Computed values

Formula & Space group & Theory & Atomic volume [Å3/atom] \\
\hline
rhombohedral YAuO$_2$ & R$\bar{3}$m & r2SCAN+D3(BJ) & 16.3 \\